Computed values

| Crystal | Symmetry | Theory | Result |
|---|---|---|---|
| SrCd6Zn2Ag2 | Amm2 | HSE06 | volume per atom 22.4 Å³ per atom |
| InRhSrZn | R3m | HSE06 | N(E) within ~0.2 eV of E_F 0.560 states/eV per atom; avg. Fermi velocity v_F 4.314 10⁵ m/s |